Q: What does DFT-r2SCAN give for an O atom (bonded to 1 In and 2 Ga; 2.82 Å from the defect) at interstitial H (charge -1; as a hydroxyl; nearest metals Ga at 2.4 Å, Zn at 2.6 Å, In at 2.8 Å, Ga at 3.0 Å and Ga at 3.1 Å) in amorphous In-Ga-Zn-O (In:Ga:Zn = 2:3:1) (remark: such values missed their lab check; a learned potential made the glass; metals trap two of the electrons, and in HSE06 such forms are almost never as stable as charge +1; includes a lasting rearrangement of the glass)?
A: The C_Q(¹⁷O) is 3.61 MHz and the η<sub>Q</sub> is 0.70.

Task: estimate the DFT-r2SCAN result for an O atom (bonded to 2 In and 2 Ga; 3.31 Å from the defect) at an O vacancy (charge 0; the missing O was bonded to 1 In and 2 Ga; nearest metals In at 1.5 Å, Ga at 1.9 Å, In at 3.2 Å, Ga at 3.2 Å and Ga at 3.4 Å) in amorphous In-Ga oxide (In:Ga = 2:1) (remark: such values missed their lab check; a learned potential made the glass; includes a lasting rearrangement of the glass).
Answer: C_Q(¹⁷O) -2.50 MHz and η<sub>Q</sub> 0.87

Task: estimate the HSE06 on r2SCAN geometries result for an O atom (bonded to 2 Ga and 1 Zn; 3.62 Å from the defect) at an O vacancy (charge 0; the missing O was bonded to 2 Ga and 1 Zn; nearest metals Ga at 1.5 Å, Ga at 1.6 Å, Zn at 2.4 Å, Zn at 3.1 Å and Ga at 3.2 Å) in a-Ga-Zn-O (cation ratio Ga:Zn = 2:1) (remark: such values missed their lab check; a learned potential made the glass).
Answer: C_Q(¹⁷O) 5.94 MHz

Q: What does DFT-r2SCAN give for an O atom (bonded to 3 In; 3.55 Å from the defect) at interstitial H (charge -1; as a hydroxyl; nearest metals Zn at 2.4 Å, Ga at 2.4 Å, Ga at 2.5 Å, Ga at 2.7 Å and In at 2.9 Å) in amorphous In-Ga-Zn-O (In:Ga:Zn = 3:2:1) (remark: such values missed their lab check; a learned potential made the glass; metals trap two of the electrons, and in HSE06 such forms are almost never as stable as charge +1; includes a lasting rearrangement of the glass)?
A: The C_Q(¹⁷O) is 3.85 MHz and the η<sub>Q</sub> is 0.39.

Q: What does HSE06 on r2SCAN geometries give for an O atom (bonded to 2 Ga and 1 Zn; 3.19 Å from the defect) at an O vacancy (charge 0; the missing O was bonded to 1 Ga and 2 Zn; nearest metals Ga at 1.5 Å, Zn at 1.8 Å, Zn at 2.1 Å, Ga at 2.8 Å and Ga at 3.3 Å) in a-Ga-Zn-O (cation ratio Ga:Zn = 1:1) (remark: such values missed their lab check; a learned potential made the glass)?
A: The C_Q(¹⁷O) is -3.67 MHz.